DFT results

OH-terminated amorphous SiO2 (4.1 OH nm⁻²), MoCl5 adsorbed on a full inhibitor layer of HCOOH (bound by HCOOH + OH* → CHO2* + H2O; 4.1 per nm²), 1.45 nm² cell, gas at 10 Pa by transition-state theory on rev-vdW-DF2//r2SCAN+rVV10 (remark: not checked against measurements; one patch of a glass that a learned potential made; the slab has a lower form; with estimated vibrations) => log10 of the equilibrium fractional coverage by the intact molecule, ignoring reactions (400 °C) -7.9